Q: What does DFT (r2SCAN) give for Lu2EuF8 [C2/m]?
A: The E_VBM − E_VBM(opposite spin) is 5.74 eV and the conduction band edge splitting ΔEc between spin channels is 0.17 eV.

Task: estimate the r²SCAN+U result for V6CrSb3O24 [R3].
Answer: E_VBM − E_VBM(opposite spin) 0.78 eV and conduction band edge splitting ΔEc between spin channels 0.07 eV

Task: estimate the r²SCAN+U result for MnTmO3 [Pnma].
Answer: E_VBM − E_VBM(opposite spin) 1.75 eV and conduction band edge splitting ΔEc between spin channels 1.90 eV

Task: estimate the r²SCAN+U+rVV10 result for Cr2ZnF12 [P-1].
Answer: E_VBM − E_VBM(opposite spin) 0.82 eV and conduction band edge splitting ΔEc between spin channels 0.89 eV

Task: estimate the r²SCAN+U result for Ag5Mn2F12 [C2/m].
Answer: E_VBM − E_VBM(opposite spin) 0.28 eV and conduction band edge splitting ΔEc between spin channels 1.62 eV

Task: estimate the r²SCAN+rVV10 result for K3CeNp2S6 [C2/m].
Answer: E_VBM − E_VBM(opposite spin) 2.32 eV and conduction band edge splitting ΔEc between spin channels 0.41 eV

Task: estimate the DFT (r2SCAN) result for IrK3F7 [Cm].
Answer: E_VBM − E_VBM(opposite spin) 0.27 eV and conduction band edge splitting ΔEc between spin channels 2.51 eV

Task: estimate the r²SCAN+rVV10 result for C14H9CuNO5 [P21].
Answer: E_VBM − E_VBM(opposite spin) 0.33 eV and conduction band edge splitting ΔEc between spin channels 0.46 eV

Task: estimate the r²SCAN+U result for α-V2Mn2O7.
Answer: E_VBM − E_VBM(opposite spin) 2.02 eV and conduction band edge splitting ΔEc between spin channels 0.36 eV

Task: estimate the r²SCAN+U result for Tl3MnV2F9 [P-3m1].
Answer: E_VBM − E_VBM(opposite spin) 0.00 eV and conduction band edge splitting ΔEc between spin channels 0.04 eV

Q: What does r²SCAN+rVV10 give for C16H20MnN8O6 [P-1]?
A: The E_VBM − E_VBM(opposite spin) is 1.56 eV and the conduction band edge splitting ΔEc between spin channels is 0.02 eV.

Q: What does r²SCAN+U+rVV10 give for alpha-VTeO4 [P21/c]?
A: The E_VBM − E_VBM(opposite spin) is 1.64 eV and the conduction band edge splitting ΔEc between spin channels is 0.31 eV.

Q: What does r²SCAN+rVV10 give for VInSe2 [Cm]?
A: The E_VBM − E_VBM(opposite spin) is 0.26 eV and the conduction band edge splitting ΔEc between spin channels is 0.31 eV.

Task: estimate the r²SCAN+U+rVV10 result for VSn2KCl8 [P-1].
Answer: E_VBM − E_VBM(opposite spin) 0.30 eV and conduction band edge splitting ΔEc between spin channels 1.22 eV

Q: What does r²SCAN+U give for GaCu2EuSr2O7 [Ima2]?
A: The E_VBM − E_VBM(opposite spin) is 0.08 eV and the conduction band edge splitting ΔEc between spin channels is 0.62 eV.

Q: What does r²SCAN+U+rVV10 give for CrFeO2Cl2 [Pmm2]?
A: The E_VBM − E_VBM(opposite spin) is 0.91 eV and the conduction band edge splitting ΔEc between spin channels is 0.06 eV.

Task: estimate the r²SCAN+U result for Mo2NpNaO8 [I-4].
Answer: E_VBM − E_VBM(opposite spin) 2.71 eV and conduction band edge splitting ΔEc between spin channels 0.24 eV

Q: What does DFT (r2SCAN) give for InEuGe2O7 [C2]?
A: The E_VBM − E_VBM(opposite spin) is 0.47 eV and the conduction band edge splitting ΔEc between spin channels is 2.62 eV.

Q: What does r²SCAN+U give for K2USi6O15 [C2/c]?
A: The E_VBM − E_VBM(opposite spin) is 2.95 eV and the conduction band edge splitting ΔEc between spin channels is 0.69 eV.

Q: What does r²SCAN+U give for Fr3MoF7 [P4/mbm]?
A: The E_VBM − E_VBM(opposite spin) is 0.81 eV and the conduction band edge splitting ΔEc between spin channels is 1.06 eV.

Task: estimate the r²SCAN+U+rVV10 result for VKCl4 [I41/amd].
Answer: E_VBM − E_VBM(opposite spin) 1.66 eV and conduction band edge splitting ΔEc between spin channels 0.93 eV

Task: estimate the r²SCAN+U result for RbNa2NpI6 [R3].
Answer: E_VBM − E_VBM(opposite spin) 0.69 eV and conduction band edge splitting ΔEc between spin channels 0.82 eV

Q: What does r²SCAN+U give for YCrTaO6 [P-31c]?
A: The E_VBM − E_VBM(opposite spin) is 0.84 eV and the conduction band edge splitting ΔEc between spin channels is 1.77 eV.

Task: estimate the DFT (r2SCAN) result for NpCeSr2N4 [P2/m].
Answer: E_VBM − E_VBM(opposite spin) 1.19 eV and conduction band edge splitting ΔEc between spin channels 0.13 eV